When a surface Ti atom (bonded to H and 9 Ti, and to 2 O of the adsorbate; 0.1 Å below the adsorbate-free surface's top heavy atom) beside reacted HCOOH (split into CHO2 (on Ti) and H (on Ti)) on clean Ti(0001) surface (surface coverage 0.84 nm⁻²) is calculated with RPBE ΔSCF on r2SCAN+rVV10 geometries (remark: its lab check passed, but had no case like this; other products may be lower), the core-level Ti 2p3/2 binding energy (from the Fermi level, calibrated to one measured line) is 453.92 eV and the core-level Ti 2p3/2 binding-energy shift (relative to the substrate's own line) is 0.18 eV.
When a surface Ti atom (bonded to 5 O, and to N of the adsorbate; 0.3 Å below the adsorbate-free surface's top heavy atom) beside the adsorbed product of the step Ta(NMe2)5 → Ta(NMe2)4* + NMe2* on pristine anatase TiO2(101) (surface coverage 0.86 nm⁻²) is calculated with PBEsol ΔSCF on r2SCAN+rVV10 geometries (remark: its lab check passed, but had no case like this; its calibration, in a metal, may not carry over; the product may have lower forms; less sure, as electrons probably drifted into a level that the hole pulls down; less sure for a transition metal in a compound), the core-level Ti 2p3/2 binding energy (from the vacuum level of the adsorbate-free surface, calibrated to one measured line) is 462.39 eV.
When a surface Ti atom (bonded to 6 Si, and to C of the adsorbate; 0.1 Å above the adsorbate-free surface's top heavy atom) beside reacted Mo(CO)6 (split into C6MoO5 (on Si and Ti) and O (on Si and Ti)) on clean C54 TiSi2(001) surface (surface coverage 0.64 nm⁻²) is calculated with RPBE ΔSCF on r2SCAN+rVV10 geometries (remark: its lab check passed, but had no case like this; the thin slab distorts; the surface is metastable, as it has a lower form; its calibration, in a metal, may not carry over; other products may be lower), the core-level Ti 2p3/2 binding energy (from the Fermi level, calibrated to one measured line) is 454.04 eV.
When a surface Ti atom (bonded to 5 N, and to Si of the adsorbate; level with the adsorbate-free surface's top heavy atom) beside the adsorbed product of the step SiH2I2 → SiH2I* + I* on bare TiN(100) (coverage 0.86 per nm²) is calculated with r2SCAN ΔSCF on r2SCAN+rVV10 geometries (remark: its lab check passed, but had no case like this; the program warned about the relaxation's electronic state; its calibration, in a metal, may not carry over; the product may have lower forms), the core-level Ti 2p3/2 binding energy (from the Fermi level, calibrated to one measured line) is 454.85 eV.